Computed values

An O atom (bonded to 1 In, 1 Ga and 1 Zn; 3.77 Å from the defect) at an O vacancy (charge 0; the missing O was bonded to 2 In and 2 Zn; nearest metals In at 1.8 Å, In at 1.9 Å, Zn at 2.0 Å, Zn at 2.6 Å and Ga at 3.7 Å) in amorphous multicomponent oxide with In, Ga and Zn cations in a mole ratio of 5:1:6 was studied in HSE06 on r²SCAN geometries (remark: such values missed their lab check; a learned potential made the glass), where its ¹⁷O quadrupolar coupling constant C_Q equals 3.97 MHz. A H–P defect pair (Hᵢ–P_Si) in alpha-quartz silica (net spin 0 μB at charge +2 and 1 μB at charge +1) was studied in HISS (remark: it has rearranged away from the named sites; one charge is never the lowest (negative U); the pair isn't bound at some charges; such values missed their lab check), where its E(q = +2, R_eq of q = +1) − E(q = +2, R_eq of q = +2) equals 5.05 eV. Within optB88-vdW on rev-vdW-DF2 geometries, an ordered monolayer of the carboxylic acid C13H26O2 (R-COOH → RCOO* + H*, R = dodecyl, H* on a surface anion) on bare tetragonal SrTiO3(001), SrO-ended (4.95 molecules per nm², 3 per cell) (remark: not checked against measurements; includes a rearrangement of the surface) is found to have a per-molecule reaction energy ΔE_r (from the uncoated surface and gaseous reactant, ΔE_r < 0 favorable) of -3.48 eV. Within LAK ΔSCF on r²SCAN geometries, an O atom (neighbours Ga at 1.83 Å (which has 4 O), Ga at 1.94 Å (5 O), Ga at 2.09 Å (5 O); 1.63 Å from the defect) at an O vacancy (charge +2; the missing O was bonded to 3 Ga; nearest metals Ga at 1.9 Å, Ga at 1.9 Å, Ga at 2.0 Å, Ga at 3.1 Å and Ga at 3.2 Å) in amorphous-phase Ga₂O₃ (remark: not checked against measurements; a learned potential made the glass; without the cell's charged background, about 0.2 eV higher per unit of positive charge) is found to have an O 1s XPS binding energy shift vs. the mean over O atoms in the defect-free film of 0.45 eV. Within RPBE, a 2-atom Mg cluster on TiN(111), with a full layer of F in the places of the next N (lowest form found, unreacted with the surface) (remark: the same calculation in r2SCAN+rVV10 missed its lab check; an idealized termination) is found to have a binding energy per atom relative to isolated adatoms (positive = bound) of 0.20 eV, a detachment energy of one atom to an isolated adatom of 0.39 eV, a ΔE per atom relative to bulk metal of 1.11 eV and an E_b/n relative to isolated gas-phase atoms (positive = bound) of 0.22 eV. Within PBEsol ΔSCF on r²SCAN+rVV10 geometries, an O atom (in C5MoO5; bonded to C, and to Si of the surface; O-C 1.35 Å, O-surface Si 1.66 Å) of reacted Mo(CO)6 (split into C5MoO5 (on N and Si) and CO (on N and Si)) on pristine β-Si₃N₄(0001) (coverage 0.67 per nm²) (remark: not checked against measurements; the surface is metastable, as it has a lower form; other products may be lower) is found to have a ΔE_B(O 1s) vs. O bonded to C in gas-phase molybdenum hexacarbonyl of -1.50 eV. Within harmonic transition-state theory on rev-vdW-DF2, the reaction SiH3CH3* → CH3* + SiH3* on Si-terminated MnP-type RhSi(011) (axes b < a < c) precovered with 8.8 CH3 per nm² (1.58 nm² cell) (remark: this method missed its lab check on clean surfaces' barriers; the layer has a lower arrangement that the search missed; counts from the reactant's rearranged layer; the top may be too high, as its layer is in a higher form than the reactant's; the search may have missed a lower arrangement of the layer; only an estimate, as no saddle converged) is found to have a log₁₀ of the reaction probability per gas-surface collision at 300 °C, without blocking by the layer of -31.1. the surface step CpAlH2(a) → CpAlH(a) + H(a) on a RhAl(110) slab terminated by both Al and Rh was studied in RPBE//rev-vdW-DF2 (remark: an adsorbate's ring lies on the surface, and has nearly left its metal), where its forward barrier E_a,fwd, referenced to the adsorbed reactant equals 0.06 eV. Within rev-vdW-DF2, scission of surface-bound CH₃C(O)₂CHC(C)O into surface-bound CH₃C(O)O and CHC(C)O on Ir(100) (remark: not checked against measurements) is found to have a ΔE_rxn (species adsorbed separately) of -0.70 eV. Rh impurity in titanium monosilicide (Pnma) (rich limits set by the pure elements or spontaneous vacancies, ignoring other compounds) was studied in RPBE on r²SCAN geometries (remark: the same calculation in r2SCAN missed its lab check), where its Ti-rich equilibrium activation enthalpy of diffusion via V_Ti, with its most stable site as the zero of energy equals 7.59 eV and its equilibrium activation energy Q for diffusion via Ti vacancies in the Si-rich limit, measured from its lowest-energy site equals 4.24 eV. Within HSEsol, an Y–Sn defect pair (Y_Hf–Sn_Hf) in monoclinic hafnium oxide (in its lowest form at each charge) (remark: not checked against measurements) is found to have an ε(+1/0) − E_v of 0.21 eV, a pressure coefficient of ε(+1/0) − E_V of -3 meV/GPa and a pressure coefficient of the depth of the (+1/0) charge transition level below the conduction band edge of 14 meV/GPa. Within HSE06, C at the Si site near the SiO₂/polar 4H-SiC interfaces, model no. 3 (0.8 Å into the 4H-SiC from interface 1, the Si face, (0001), of 4H-SiC against SiO2, at a site bonded to 3 C + 1 O) (remark: one site in one model; this method missed its lab check) is found to have a disproportionation energy U_eff for 2 D^q → D^(q+1) + D^(q−1), q = 0 of 2.47 eV and a disproportionation energy U_eff for 2 D^q → D^(q+1) + D^(q−1), q = -1 of 0.63 eV.